First-principles data

r²SCAN+rVV10 run on wurtzite AlN with Sr on 4.17% of the cation sites and Hf on 4.17% of the cation sites, stress-free, one quasi-random Al44Sr2Hf2N48 cell finished: static permittivity perpendicular to c (at fixed strain) = 8.39, static permittivity along c (at fixed strain) = 10.87
PBE0-D3(BJ) on r²SCAN+rVV10 geometries run on amorphous SiOCN with 11% H (modelled as Si40O40N18C10H14), reaction Si-C + NH3 → Si-NH2 + H-C of one molecule with one Si-C bond, at one 1.86 Å bond picked as typical, with the attacked Si bonded to 2 O, 1 N and 1 C, and the leaving C to 2 H and 2 Si at angles of 109°, 110° and 112° to the bond (remark: the glass is a bond-switching model) finished: calculated gap of the cell at Γ (before the molecule comes) = 6.46 eV, calculated gap of the cell at Γ (with the molecule beside it, before it reacts) = 6.51 eV, calculated gap of the cell at Γ (at the transition state) = 5.46 eV, calculated gap of the cell at Γ (in the product) = 6.39 eV
rev-vdW-DF2//r²SCAN+rVV10 run on amorphous Si3N4 with 4.3 NH2 and 4.3 NH per nm², dimethylbis(methylcyclopentadienyl)hafnium adsorbed on a full inhibitor layer of acetic acid (bound by AcOH + NH2* → C2H3O2* + NH3; 4.3 per nm²), 1.16 nm² cell (remark: not checked against measurements; one patch of a glass that a learned potential made; the slab has a lower form) finished: molecular adsorption energy (negative if bound) = -0.83 eV
r²SCAN-D4/SMD//B3LYP-D4 run on aqueous GeH(SiH₃)₂-SiH₃ + HF reaction (Ge–Si cleavage, SiGe cluster model), 3 further explicit waters, etchant at 1 mol/L, direct path with no adduct (remark: this method missed its lab check; the change with temperature is unreliable; ωB97M-V's barriers for Ge and SiGe are far above those from measured etch rates) finished: log10 of the Eyring rate per bond in s⁻¹ (80 °C, 1 mol/L of etchant) = -15.0
rev-vdW-DF2 run on Si(111) with a full monolayer of atomic H in atop positions, ordered monolayer of the alkene C14H28 (Si-H* + R-CH=CH2 → Si-CH2CH2R*, R = dodecyl), 3.91 molecules per nm², 2 per cell finished: number of gauche bonds in the tails = 0 per cell, mean number of bonds to the surface = 1 per molecule, mean bond length from the molecule's C to the surface's Si = 1.92 Å
r²SCAN-D4//ωB97X-D3(BJ) run on gas-phase ion-pair formation e⁻ + HfCp2(OMe)2 → HfCp(OMe)2⁺ + Cp⁻ + e⁻ (remark: not checked against measurements) finished: thermochemical threshold energy at 0 K = 7.48 eV
r²SCAN+rVV10 run on α-cristobalite SiO₂(101) terminated by 4.9 non-geminal single silanol groups per nm², reaction O-AlMe2* → O-Al(CH2)* + CH4 (hydrogen transfer between ligands; following O-H* + AlMe3 → O-AlMe2* + CH4; the grafted Al is bonded to one O and one OH of the surface), 1.63 nm² cell finished: zero-point correction to the activation barrier = -0.13 eV
LC-ωPBE-D3(BJ)/SMD//B3LYP-D4 with no outer waters run on the aqueous equilibrium [FeCl(H2O)5]⁺ + Cl⁻ ⇌ [FeCl2(H2O)4] + H2O (remark: the same calculation in ωB97M-V/SMD missed its lab check; the method's mean absolute error on like measurements is 8.8 log units) finished: log10 of the binding constant at 25 °C = 5.7
DFT (r2SCAN) run on Y substituting for Al at the (10-14) twin boundary in corundum Al2O3, substituting on the most open Al site, charge 0, one solute atom per 0.67 nm² (remark: not checked against measurements) finished: segregation energy from a substitutional site in bulk Al2O3 (negative if bound) = -2.16 eV
ωB97M-V/SMD//B3LYP-D4 run on aqueous cleavage of the Si-O bond of SiH-O at a corner of the cage Si4O6, whose other corners bear H (a cluster model of hydrogen silsesquioxane) by water (helped by H3PO4), 3 further explicit waters, etchant at 1 mol/L, associative path (remark: this method missed its lab check) finished: electronic energy of the third intermediate relative to the separated reactants (adduct) = -31.3 kJ/mol, electronic energy of the fourth transition state relative to the separated reactants (Si-O breaks and 3 H transfers) = 5.6 kJ/mol, electronic energy of the product complex relative to the separated reactants = -114.8 kJ/mol
RPBE run on single Mo adatom on W(110) with Sb in a quarter of its top layer (remark: not checked against measurements; the adatom is metastable, as it's lower once it enters or rearranges the surface; it may sink or react before it hops; the added element's arrangement is assumed) finished: hopping diffusion barrier in the easiest direction = 0.908 eV
DFT (r2SCAN) run on ZnO with dual cation substitution by Li (8.33%) and In (8.33%) in the layered-hexagonal (h-BN-type) phase, layers held planar, stress-free, one quasi-random Zn40Li4In4O48 cell (remark: not checked against measurements) finished: lattice constant a = 3.441 Å, lattice constant c = 4.493 Å
r²SCAN with semicore states run on amorphous In-Zn-O with In:Zn = 5:1, O atom (bonded to 3 In and 1 Zn at 2.05 to 2.28 Å), defect-free, quenched sample 1 (remark: such values missed their lab check; a learned potential made the glass) finished: quadrupole coupling C_Q of ¹⁷O = -2.96 MHz
r²SCAN+rVV10 run on pristine Ru(0001), RuO4 adsorbed, 1.01 nm² cell (remark: a lower, reacted state exists) finished: molecular adsorption energy (negative if bound) = -4.76 eV
harmonic transition-state theory on r²SCAN+rVV10//rev-vdW-DF2 run on dissociation of adsorbed N(CH₃)₂ into adsorbed CH₃NCH₂ and an adsorbed H atom on Si-terminated PtSi(011) (axes b < a < c) (remark: the same calculation in rev-vdW-DF2 missed its lab check on barriers) finished: log10 of the forward rate constant in s⁻¹ (200 °C) = 5.3, log10 of the forward rate constant in s⁻¹ (300 °C) = 6.5, log10 of the forward rate constant in s⁻¹ (400 °C) = 7.3, log10 of the backward rate constant in s⁻¹ (300 °C, per site at unit coverages) = 5.5
hybrid DFT (HSE06) run on monoclinic hafnium dioxide [P2₁/c, no. 14], substitutional sodium on the hafnium site, net spin 1 μB at charge 0 and 0 μB at charge -1, in a metastable form at charge 0 (remark: from an extrapolated curve; such values missed their lab check) finished: relaxation energy (charge 0, from the geometry of charge -1) = 1.25 eV, Huang Rhys factor (charge 0, from the geometry of charge -1) = 37
rev-vdW-DF2 run on solid Mo(C15H22)(CO)3 (C15H22 has SMILES Cc1ccc2c(c1)C(C)(C)CCCC2C), molecular crystal, space group P212121, 4 formula units per primitive cell, hypothetical packing copied from the Cr analogue finished: mean Mo-C bond length = 2.248 Å, shortest intermolecular C-H contact = 2.65 Å, shortest intermolecular O-H contact = 2.41 Å, shortest intermolecular H-H contact = 2.22 Å, shortest intermolecular Mo-O contact = 4.35 Å
optB88-vdW//rev-vdW-DF2 run on splitting of surface-bound SiH₃F into surface-bound SiH₃ and one fluorine adatom on the silicon/titanium-terminated (131) face of C54 TiSi₂ (a-axis shortest, c-axis longest) (remark: the same calculation in rev-vdW-DF2 missed its lab check) finished: activation barrier from the adsorbed reactant = 0.17 eV, energy of the transition state relative to the gas-phase reactant = -1.04 eV
r²SCAN-D4//ωB97X-D3(BJ) run on intermediate along the RhCl(CO)₂ + SiH₄ → Rh(SiH₃)(CO)₂ + HCl silylation pathway in the gas phase, singlet, whose only reacting bonds are the old Rh-Cl and the new Rh-Si, off the path (remark: not checked against measurements) finished: enthalpy at 298 K relative to the separated reactants = -78.7 kJ/mol
DFT-LDA run on Mg-substituted polar orthorhombic HfO₂ with Mg on 3.12% of cation sites and 1.56% of the O sites vacant to compensate it, (001) film at 0% biaxial strain, one quasi-random Hf31MgO63 cell, single domain, axis 1 the long one and 3 along the polarization as counted from fluorite (remark: not checked against measurements) finished: elastic constant C11 = 410 GPa, elastic constant C22 = 404 GPa, elastic constant C33 = 400 GPa, elastic constant C23 = 138 GPa, elastic constant C13 = 131 GPa, elastic constant C12 = 164 GPa
RPBE//r²SCAN+rVV10 run on H-covered InP(110) at a coverage of 12.2 H atoms/nm², starting from the clean surface, 1.47 nm² cell (remark: a rebuilt layer, which a real surface needn't reach; r2SCAN+rVV10 missed its lab check on level shifts) finished: shift of the vacuum level from the unmodified surface (against the potential deep in the slab) = -0.42 eV
transition-state theory on r²SCAN+rVV10 run on pristine Cu(111), tetrakis(dimethylamido)hafnium adsorbed on a full inhibitor layer of (dimethylamino)dimethyl(octyl)silane (bound by SiMe2(nOct)(NMe2) → SiC12H28N* + ½ H2; 1.3 per nm²), 1.48 nm² cell, gas at 10 Pa (remark: not checked against measurements; with estimated vibrations) finished: log10 of the equilibrium fractional coverage by the intact molecule, ignoring reactions (250 °C) = -8.8
B3LYP-D4/C-PCM run on the first transition state in the aqueous oxidation of the Ge-Ge bond of GeH(OH)2-GeH3 (a cluster model of germanium) by H2O2, 3 further explicit waters, etchant at 1 mol/L, multistep oxidation; at this point: Ge-O forms and 2 H transfers finished: Ge-Ge distance (bond to the leaving group) = 2.433 Å, magnitude of the imaginary frequency = 723 cm-1, Ge-O distance (forming bond) = 2.187 Å, angle between the forming bond and the bond to the leaving group = 92 degrees
DFT (r2SCAN) run on wurtzite AlN with Mg on 8.33% of the cation sites and Zr on 8.33% of the cation sites, (0001) film at 0% biaxial strain, one quasi-random Al40Mg4Zr4N48 cell, single domain (remark: not checked against measurements) finished: piezoelectric constant e33 = 1.86 C/m², piezoelectric constant e31 = -0.64 C/m², piezoelectric constant e15 = -0.31 C/m², piezoelectric constant e31,f of a clamped film = -1.34 C/m²
optB88-vdW//rev-vdW-DF2 run on dissociation of adsorbed Al(CH₂CHCH₂)Cl into adsorbed Al(CH₂CHCH₂) and Cl on the Al/Ni-terminated NiAl(110) surface (remark: the same calculation in rev-vdW-DF2 missed its lab check) finished: activation barrier from the adsorbed reactant = 0.72 eV
harmonic transition-state theory on optB88-vdW//rev-vdW-DF2 run on SiHBr₃* → SiHBr₂* + Br* on Si-terminated TiSi(210) (b < c < a) (remark: the same calculation in rev-vdW-DF2 missed its lab check on barriers; it probably has a faster way to split) finished: log10 of the forward rate constant in s⁻¹ (200 °C) = 11.3, log10 of the forward rate constant in s⁻¹ (300 °C) = 11.5, log10 of the forward rate constant in s⁻¹ (400 °C) = 11.6, log10 of the backward rate constant in s⁻¹ (300 °C, per site at unit coverages) = 4.2, log10 of the reaction probability per collision from the gas (300 °C) = 0.0
DFT-LDA run on tetragonal P42/nmc phase of ZrO₂ with Al on 6.25% of the cation sublattice, 1.56% of O sites vacant for charge compensation and a further 1.56% vacant without compensation, stress-free, one quasi-random Zr30Al2O62 cell (remark: not checked against measurements) finished: shortest edge of the pseudocubic cell = 5.009 Å, middle edge of the pseudocubic cell = 5.010 Å, longest edge of the pseudocubic cell = 5.090 Å
transition-state theory on optB88-vdW//r²SCAN+rVV10 run on hydroxylated monoclinic ZrO2(-111), with 4.5 bridging OH per nm², reaction O-H* + MoCl5 → O-MoCl4* + HCl at a full inhibitor layer of (dimethylamino)trimethylsilane (bound by SiMe3(NMe2) + H* → SiC3H9* + C2H7N; 3.0 per nm²), 1.33 nm² cell, gas at 10 Pa (remark: not checked against measurements; a surface atom is drawn up, over an unknown barrier; from a constrained structure, not a true saddle; other bonds change too; with estimated vibrations) finished: log10 of the net rate per site in s⁻¹, ignoring competing reactions (250 °C) = -20.4, log10 of the net rate per site in s⁻¹, ignoring competing reactions (400 °C) = -15.9, log10 of the net rate per site in s⁻¹, ignoring competing reactions (550 °C) = -13.0
ωB97M-V//ωB97X-D3(BJ) run on electron-induced cleavage of a free AlH(SH) molecule into neutral AlH, the SH⁺ fragment ion and 2 outgoing electrons (remark: not checked against measurements) finished: thermochemical threshold energy at 0 K = 12.87 eV
r²SCAN on r²SCAN+rVV10 geometries run on a-SiN:H with 20 at.% H (Si₄₄N₆₂H₂₆ model), one Xe atom, at one cell's lowest site, centred 2.17 Å from the nearest atom of the undisturbed glass, closest contact Xe to H 2.53 Å (remark: not checked against measurements; the glass is a bond-switching model) finished: solution energy (from the free gas, negative if bound) = 1.42 eV
r²SCAN+rVV10 with HSE06 band edges run on 2H-molybdenum(IV) selenide, substitutional ruthenium on the molybdenum site finished: zero phonon line (electron capture at charge +1) = 0.78 eV, relaxation energy (electron capture at charge +1) = 0.14 eV, mean phonon energy (electron capture at charge +1) = 20 meV, lower bound on the Huang Rhys factor (electron capture at charge +1) = 7.0, classical barrier to nonradiative capture (electron capture at charge +1) = 0.71 eV, emission width at 300 K (electron capture at charge +1) = 0.21 eV
DFT (r2SCAN) run on cubic TlLu₃C [Pm3̄m, no. 221] finished: lattice constant a = 4.750 Å